When Ge7C (P-43m) is calculated with PBEsol (remark: doubtful: it includes the strain energy of another functional's geometry), the enthalpy of mixing ΔH_mix with respect to pure Fd-3m carbon and Fd-3m germanium is 328.2 meV per atom.